DFT results

| crystal | space group | method | remark | absolute spin polarisation at the Fermi level [%] |
|---|---|---|---|---|
| CaCoCrVSe6 | Cm | DFT (r2SCAN) | the magnetic order is undecided | 45 |